Simulation summary

Task: estimate the r²SCAN result for Cs2Mg(H2P2O7)2·2H2O [P-1, #2].
Answer: E_form -1.99 eV atom⁻¹

Q: What does HSE06 give for Ba2SeO5 [I4mm, #107]?
A: The high-frequency relative permittivity is 3.06, the index of refraction is 1.75, the birefringence is 0.053, the electronic zero-frequency reflectivity R(0) is 0.074 and the electronic part of the polarisability (α_el) is 13.3 Å³ per formula unit.

Q: What does r2SCAN and HSE06 give for BaNb(PO4)2 [C2/m, #12]?
A: The high-frequency relative permittivity is 2.95, the phonon contribution to the static permittivity is 8.23, the index of refraction is 1.72, the birefringence is 0.049, the electronic zero-frequency reflectivity R(0) is 0.070 and the electronic part of the polarisability (α_el) is 16.5 Å³ per formula unit.

Q: What does r²SCAN give for InAlP2 [P-4m2]?
A: The sum of the 0 K compliance matrix elements S11 and S12 is 8.79 1/TPa, the 0 K compliance matrix element S13 is -4.60 1/TPa and the 0 K compliance matrix element S33 is 13.7 1/TPa.